Simulation summary

Q: What does HSE06 give for technetium substituting for gallium in 3C-gallium phosphide (charge -1, spin 1/2, about C3v symmetry, nucleus: P with 4 Ga at 2.35 to 2.36 Å, 5.88 Å from the atom with the most spin, mean of 3 alike) (remark: the isotropic part lacks core polarization)?
A: The weakest principal phosphorus-31 hyperfine coupling is 47.0 MHz, the ³¹P principal hyperfine coupling constant (intermediate in magnitude) is 48.4 MHz and the ³¹P HFC A<sub>zz</sub> (principal value of largest magnitude) is 53.7 MHz.